DFT results

Ga₀.₇₅Sc₀.₂₅N (zinc blende, compensating vacancies: 2.08% of cation sites, 2.08% of N sites), σ = 0, single SQS configuration, Ga₃₅Sc₁₂N₄₇ by HSE06 on r2SCAN+rVV10 geometries (remark: not checked against measurements) → ΔE_v relative to wurtzite (anion alignment) 0.27 eV, CBM offset from the wurtzite phase with alignment at the anions -0.09 eV
gaseous AlMe2(NiPr2), name: (diisopropylamido)dimethylaluminium by ωB97M-V//ωB97X-D3(BJ) → N 2p character of the orbital vacated on vertical ionization 71 %, C 2p character of the orbital vacated on vertical ionization 14 %, Al 3p character of the orbital vacated on vertical ionization 6 %, root-mean-square orbital radius r_rms of the electron removed by vertical ionization 1.6 Å
amorphous InGaZnO4 of low density (4.75 g/cm³), In atom (with a share of the trapped electrons; neighbours O at 2.19 and 2.44 Å; nearest metal Zn at 3.35 Å; 2.91 Å from the defect) at an O vacancy holding one H (charge -1; as H on metal; the missing O was bonded to 3 In; nearest metals In at 2.0 Å, In at 2.6 Å, In at 2.9 Å, Zn at 3.1 Å and In at 3.6 Å) by DFT (r2SCAN) (remark: such values missed their lab check, which had only other elements; a learned potential made the glass; metals trap two of the electrons, and in HSE06 such forms are almost never as stable as charge +1) → C_Q (e²qQ/h) of ¹¹⁵In -295 MHz, EFG asymmetry parameter η 0.77
fcc Rh(111) / 1 atomic plane of hcp Ti(0001) / fcc Rh(111) junction, stack listed bottom to top, 16:13:16 surface unit cells, maximum strain 1%, twist between close-packed rows of successive crystals 14° then 14°, leads twinned by DFT (r2SCAN) (remark: an idealized interface) → σ_Bader(Rh, bottom) -8.6 e/nm², Q_Bader/A of the Ti 17.2 e/nm², net Bader charge per unit area of the upper Rh -8.6 e/nm²
fluorine-passivated Si(100)-2×1 surface with a single F on every dimer atom, O atom (bonded to Mo, and to Si of the surface) of intact adsorbed MoO2Cl2, surface coverage 0.85 nm⁻² by HSE06 ΔSCF on r2SCAN+rVV10 geometries (remark: not checked against measurements; a bond of the surface opens; less sure, as electrons probably drifted into a level that the hole pulls down) → ΔE_B(O 1s) relative to Mo-bonded O in MoO₂Cl₂ gas -1.59 eV
non-crystalline In–Ga–Zn oxide with [In]:[Ga]:[Zn] = 4:1:1, O atom (bonded to 2 In, 1 Ga and 1 Zn at 1.87 to 2.25 Å), quenched sample no. 1, free of defects by DFT (r2SCAN) (remark: such values missed their lab check; a learned potential made the glass) → nuclear quadrupole coupling constant C_Q of ¹⁷O -1.60 MHz, EFG asymmetry parameter η 0.53
unsupported 5-cation-layer Hf₀.₅Zr₀.₅O₂ (111) slab cleaved from the centrosymmetric orthorhombic Pbcn phase, indices in the a, b, c = 4.9, 5.7, 5.2 Å setting, Hf/Zr alternating plane by plane, adsorbate-free by one-shot HSE06 on r2SCAN+rVV10 orbitals and geometries (remark: not checked against measurements; it may have no barrier to the lower form; only metastable; the k-mesh can miss a band edge) → depth of the bulk conduction band minimum below the higher of the two surface vacuum levels 2.17 eV, electron affinity measured from the bulk E_C to the lower of the two surface vacuum levels 2.01 eV
Si(001)–Si₄O₅N₂ interface, N atom (bonded to 4 Si at 1.78 to 1.89 Å; 1.9 Å from the defect's centre; 0.5 Å into the amorphous Si4O5N2 from the interface) at a Si dangling bond (backed by two N and one O) (charge +1; 1.4 Å into the amorphous Si4O5N2 from the interface) in a stack by PBEsol ΔSCF on HSE06 geometries (remark: atoms' shifts narrowly missed their lab check; one small model of the interface) → N 1s core-level shift (CLS) referenced to the same atom in the defect-free cell 1.83 eV, initial-state contribution to the N 1s core-level shift relative to the same atom without the defect 1.92 eV, contribution of final-state screening to the nitrogen 1s XPS shift compared with the same atom without the defect -0.09 eV
the reaction Ru(CH2C(CH)CH2)(CO)3* → Ru(CO)3* + CH2C(CH)CH2* on Ru/Si-terminated CsCl-type RuSi(110) by harmonic transition-state theory on r2SCAN+rVV10//rev-vdW-DF2 (remark: the same calculation in rev-vdW-DF2 missed its lab check on barriers) → log10 of the forward rate coefficient in s⁻¹ at 200 °C 4.5, log10 of the forward rate coefficient in s⁻¹ at 300 °C 6.0, log10 of the forward rate coefficient in s⁻¹ at 400 °C 7.1, log10 of the reverse rate coefficient in s⁻¹ per surface site at 300 °C, for unit coverages of the reacting species 5.0
bare W(110), Mo(C6H6)2 adsorbed on a full inhibitor layer of acetic acid (bound by AcOH → C2H3O2* + ½ H2; 7.4 per nm²), less one molecule per cell,, 1.48 nm² cell, gas at 10 Pa by transition-state theory on optB88-vdW//r2SCAN+rVV10 (remark: not checked against measurements; a structure isn't fully relaxed; with estimated vibrations) → log10 of the equilibrium fractional coverage by the intact molecule at 250 °C, ignoring reactions -8.8
non-crystalline In–Ga–Zn oxide with [In]:[Ga]:[Zn] = 2:1:3, O atom (bonded to 1 In and 3 Zn at 1.94 to 2.13 Å), quenched sample no. 2, free of defects by HSE06 on r2SCAN geometries (remark: such values missed their lab check; a learned potential made the glass) → nuclear quadrupole coupling constant C_Q of ¹⁷O 1.79 MHz
SiCl₄/4H-SiC(112̄0) (bare), coverage 0.93 per nm², reacted: split into SiCl3 (on C and Si) and Cl (on Si), 1 Si-Cl bond opened by ωB97M-V//r2SCAN+rVV10 (remark: the same calculation in r2SCAN+rVV10 missed its lab check; other products may be lower) → E_ads for reactive adsorption from the gas phase (negative if exothermic) -3.41 eV